Computed values

## L12 VCo3, vanadium-site W, sublattice concentration 1/8
optB88-vdW results
remark: doubtful: it includes the strain energy of another functional's geometry
substitutional energy: 0.5 eV

## yttrium iron silicide YFeSi in P4/nmm, Y-site La, sublattice concentration 1/8
vdW-DF-C09 results
remark: doubtful: it includes the strain energy of another functional's geometry
substitutional energy: 0.5 eV